Calculated properties

PBEsol predicts that Ba1 Ca1 O6 Ti2 (No. 44) ((001) biaxial strain, ε = -2%) has a calculated minimum direct band gap of 2.366 eV.